First-principles data

Formula, Symmetry, Case, Theory, Remark, Result
GeSc2Se2Te2, I-4m2, +0.8% (001) biaxial strain, HSE06 hybrid DFT, "doubtful: the step to a band edge, which was taken from another method's bands, may not hold here", calculated Eg^dir 0.935 eV
PtFeNi6, Fm-3m, -1.5% (001) biaxial strain, DFT (PBEsol), -, density ρ 11.34 g cm⁻³; ⟨dNN⟩ 2.472 angstrom; minimum first-shell coordination distance d_min of Ni 2.472 angstrom; distance from Ni to its farthest first-shell neighbor 2.513 angstrom; strain perpendicular to the (001) plane 1.723 %
NaHSO4, P21/c, -, HSE06@PBE, -, calculated band gap 7.77 eV
CoCu2Al3, P4/mmm, -, SCAN, doubtful: it includes the strain energy of another functional's geometry, ΔEf -0.45 eV atom⁻¹